{"formula": "CrP₂O₇", "sg": "P2₁/c, No. 14", "xc": "r²SCAN+U", "NV (300 K) [cm^-3]": 4e+20, "energy separation to the next valence band of the same spin [eV]": 0.00, "separation of the valence-band edges of the two spin channels [eV]": 0.44}
{"formula": "KMo₂O₂Cl₇", "sg": "C2/c, No. 15", "xc": "r²SCAN+U+rVV10", "NV (300 K) [cm^-3]": 5.1e+20, "energy separation to the next valence band of the same spin [eV]": 0.00, "separation of the valence-band edges of the two spin channels [eV]": 0.47}
{"formula": "Li₃Ni₂Fe₂O₈", "sg": "P1̄, No. 2", "xc": "r²SCAN+U", "NV (300 K) [cm^-3]": 3.7e+19, "energy separation to the next valence band of the same spin [eV]": 0.13, "separation of the valence-band edges of the two spin channels [eV]": 0.85}
{"formula": "CaLaMnCrO₆", "sg": "Pc, No. 7", "xc": "r²SCAN+U", "NV (300 K) [cm^-3]": 3.5e+20, "energy separation to the next valence band of the same spin [eV]": 0.00, "separation of the valence-band edges of the two spin channels [eV]": 1.12}
{"formula": "La₂NiAlO₆", "sg": "C2/m, No. 12", "xc": "r²SCAN+U", "NV (300 K) [cm^-3]": 1.3e+20, "energy separation to the next valence band of the same spin [eV]": 0.32, "separation of the valence-band edges of the two spin channels [eV]": 0.43}
{"formula": "LiCm(CO₃)₂", "sg": "C2/c, No. 15", "xc": "r2SCAN", "NV (300 K) [cm^-3]": 7.9e+19, "energy separation to the next valence band of the same spin [eV]": 0.19, "separation of the valence-band edges of the two spin channels [eV]": 0.61}
{"formula": "KZnPd₂F₈", "sg": "P1̄, No. 2", "xc": "r2SCAN", "NV (300 K) [cm^-3]": 3.3e+20, "energy separation to the next valence band of the same spin [eV]": 0.43, "separation of the valence-band edges of the two spin channels [eV]": 0.52}
{"formula": "Mn₃TiO₈", "sg": "P6₃mc, No. 186", "xc": "r²SCAN+U", "NV (300 K) [cm^-3]": 2.1e+20, "energy separation to the next valence band of the same spin [eV]": 0.00, "separation of the valence-band edges of the two spin channels [eV]": 0.35}
{"formula": "AgPd2F6", "sg": "C2/m", "xc": "r2SCAN", "NV (300 K) [cm^-3]": 9.5e+19, "energy separation to the next valence band of the same spin [eV]": 0.16, "separation of the valence-band edges of the two spin channels [eV]": 0.05}
{"formula": "Rb2RhCl2F4", "sg": "I4/mmm", "xc": "r2SCAN", "NV (300 K) [cm^-3]": 2e+20, "energy separation to the next valence band of the same spin [eV]": 0.00, "separation of the valence-band edges of the two spin channels [eV]": 0.22}
{"formula": "CrGeSe₃", "sg": "R3̄, No. 148", "xc": "r²SCAN+rVV10", "NV (300 K) [cm^-3]": 2.7e+20, "energy separation to the next valence band of the same spin [eV]": 0.00, "separation of the valence-band edges of the two spin channels [eV]": 0.10}
{"formula": "InAlCrF6", "sg": "C2", "xc": "r²SCAN+U", "NV (300 K) [cm^-3]": 1.2e+21, "energy separation to the next valence band of the same spin [eV]": 0.88, "separation of the valence-band edges of the two spin channels [eV]": 1.66}